{"formula": "RbB3O5", "sg": "C2", "xc": "DFT-r2SCAN", "formation enthalpy [eV atom⁻¹]": -2.55}
{"formula": "WAlBeN3", "sg": "P3m1", "xc": "DFT-r2SCAN", "formation enthalpy [eV atom⁻¹]": -1.10}
{"formula": "Ca3NaN", "sg": "P3m1", "xc": "DFT-r2SCAN", "formation enthalpy [eV atom⁻¹]": -0.49}
{"formula": "SrCaIBr3", "sg": "P21/c", "xc": "r²SCAN+rVV10", "formation enthalpy [eV atom⁻¹]": -2.23}